First-principles data

Cs2TaPAs in Immm
functional: r²SCAN
remark: doubtful: it includes the strain energy of another functional's geometry
formation energy: -0.12 eV atom⁻¹

Li2TaNbP2Cl2 in P-6m2
functional: PBE+D3(BJ)
formation energy: -0.69 eV atom⁻¹

Ti3Mo3Al2C4 in P-3m1
functional: SevenNet-l3i5 (machine-learned potential)
formation energy: -0.50 eV atom⁻¹

InN in F-43m
functional: MACE-MPA-0 (machine-learned potential)
formation energy: 0.05 eV atom⁻¹
experiment: InN (P63mc): formation enthalpy -4.2 kcal/mol (298 K)